According to PET-OMat-S (machine-learned potential), ordered Ta0.2Nb0.8P (space group No. 187) has a K_0 of 187 GPa. According to BLYP, zinc-blende GaAs (space group F-43m) has a K_0 of 52 GPa. Experiment gives it a bulk modulus of 75.2 GPa (300 K).